Simulation summary

[r2SCAN] Ag4TeSe2 (P1): electron effective mass along a direction 8° from [1−11] = 0.18 m₀, electron effective mass along a direction 16° from [1−1−1] = 0.21 m₀, electron effective mass along a direction 13° from [110] = 0.50 m₀